Task: estimate the SevenNet-l3i5 (machine-learned potential) result for ordered In0.8Al0.2Sb (Cm).
Answer: VRH shear modulus G 13.11 GPa, E_Hill 35.31 GPa, Poisson's ratio (Hill) 0.347, Vickers hardness (empirical model) 1.979 GPa, longitudinal sound speed in the polycrystalline material 3.289 km/s and speed of sound (shear waves, polycrystal) 1.593 km/s

Q: What does MACE-MPA-0 (machine-learned potential) give for Al5NbC6 (C2/m)?
A: The VRH shear modulus G is 61.65 GPa, the E_Hill is 165.3 GPa, the max. Γ phonon freq. (computed cell) is 602.1 cm^-1, the Poisson's ratio (Hill) is 0.341, the longitudinal sound speed in the polycrystalline material is 7.952 km/s and the speed of sound (shear waves, polycrystal) is 3.910 km/s.

Task: estimate the SevenNet-l3i5 (machine-learned potential) result for zinc blende Si0.5Ge0.5.
Answer: VRH shear modulus G 39.84 GPa, E_Hill 102.3 GPa, second-order elastic constant C11 122.8 GPa, second-order elastic constant C12 57.33 GPa, second-order elastic constant C44 45.45 GPa and Poisson's ratio (Hill) 0.284

Task: estimate the PBEsol result for ordered Sn0.5Ge0.5O2 (Pmmm).
Answer: VRH shear modulus G 98.18 GPa, E_Hill 253.8 GPa, Poisson's ratio (Hill) 0.292, longitudinal sound speed in the polycrystalline material 7.183 km/s, speed of sound (shear waves, polycrystal) 3.890 km/s and θD^el 583.0 K

Task: estimate the PBEsol result for SnSi5 (I-4m2).
Answer: VRH shear modulus G 50.99 GPa, E_Hill 126.6 GPa, second-order elastic constant C11 158.1 GPa, second-order elastic constant C12 31.57 GPa and second-order elastic constant C13 55.73 GPa

Task: estimate the rev-vdW-DF2 result for ordered GeS0.25Se0.75 (Pm).
Answer: VRH shear modulus G 19.62 GPa, E_Hill 48.03 GPa and Poisson's ratio (Hill) 0.224

Q: What does PET-OMat-S (machine-learned potential) give for HfTiGe2Si2 (C2)?
A: The VRH shear modulus G is 83.42 GPa and the E_Hill is 203.8 GPa.

Q: What does PET-OMAD-S (machine-learned potential) give for Al3GaSb3As (R3m)?
A: The VRH shear modulus G is 30.09 GPa, the E_Hill is 76.05 GPa, the max. Γ phonon freq. (computed cell) is 336.5 cm^-1 and the ΔE_mix vs. P-43m Al3GaSb4 and P-43m Al3GaAs4 is 16.85 meV per atom.

Task: estimate the PET-MAD-S 1.6 (machine-learned potential) result for PdCuSn2 (R3).
Answer: VRH shear modulus G 24.03 GPa, E_Hill 66.20 GPa, second-order elastic constant C11 110.7 GPa, second-order elastic constant C12 93.20 GPa, second-order elastic constant C13 63.53 GPa and second-order elastic constant C33 148.3 GPa

Q: What does SevenNet-0 (machine-learned potential) give for Au3CuSn4 (C2/m)?
A: The VRH shear modulus G is 9.60 GPa and the E_Hill is 27.56 GPa.

Task: estimate the EAM (force field) result for AlAg3 (Pm-3m).
Answer: VRH shear modulus G 30.54 GPa, E_Hill 82.83 GPa, ΔH_mix from the Fm-3m end members Al and Ag -25.02 meV per atom, Poisson's ratio (Hill) 0.356, longitudinal sound speed in the polycrystalline material 3.979 km/s and speed of sound (shear waves, polycrystal) 1.881 km/s

Q: What does SevenNet-l3i5+D3(BJ) (machine-learned potential) give for Zr2N2ClBr (R3m)?
A: The VRH shear modulus G is 24.92 GPa, the E_Hill is 64.95 GPa, the second-order elastic constant C11 is 161.3 GPa, the second-order elastic constant C12 is 85.77 GPa, the second-order elastic constant C13 is 19.88 GPa and the second-order elastic constant C33 is 46.65 GPa.